Simulation summary

Calculations on Zr₅CuBi₃ in P6₃/mcm, No. 193 with DFT-r2SCAN yield an ε′(633 nm) of 4.2 and an optical dielectric constant (imaginary part, 633 nm) of 19.
With r2SCAN+rVV10, we obtain for Te in Pm-3m, No. 221 an ε′(633 nm) of -32 and an optical dielectric constant (imaginary part, 633 nm) of 2.3.
Calculations on Gd₄C₂Br₃ in Pnma, No. 62 with DFT-r2SCAN yield an ε′(633 nm) of 6.3 and an optical dielectric constant (imaginary part, 633 nm) of 4.1.
Calculations on La₆P₅F in C2/m, No. 12 with r2SCAN+rVV10 yield an ε′(633 nm) of 8.3 and an optical dielectric constant (imaginary part, 633 nm) of 4.8.
With DFT-r2SCAN, we obtain for Zn2InGa6 in P4/mmm an ε′(633 nm) of -53 and an optical dielectric constant (imaginary part, 633 nm) of 24.
Calculations on CaCu8As4 in I4/m with DFT-r2SCAN yield an ε′(633 nm) of 8.6 and an optical dielectric constant (imaginary part, 633 nm) of 16.
With DFT-r2SCAN, we obtain for CaNiCuAl in R3m an ε′(633 nm) of -4.5 and an optical dielectric constant (imaginary part, 633 nm) of 9.0.
With DFT-r2SCAN, we obtain for Sc₂MgGaN in P4/mmm, No. 123 an ε′(633 nm) of 9.1 and an optical dielectric constant (imaginary part, 633 nm) of 15.
Calculations on Zn₅Ga₄Al in Pmmn, No. 59 with DFT-r2SCAN yield an ε′(633 nm) of -44 and an optical dielectric constant (imaginary part, 633 nm) of 30.
Calculations on PrOs₄P₁₂ in Im-3, No. 204 with DFT-r2SCAN yield an ε′(633 nm) of 19 and an optical dielectric constant (imaginary part, 633 nm) of 13.
With DFT-r2SCAN, we obtain for Ca₂Pt₃Al₄Ge in P-4m2, No. 115 an ε′(633 nm) of -11 and an optical dielectric constant (imaginary part, 633 nm) of 21.
Calculations on YSc2Pd4In in R-3m with DFT-r2SCAN yield an ε′(633 nm) of -3.8 and an optical dielectric constant (imaginary part, 633 nm) of 7.9.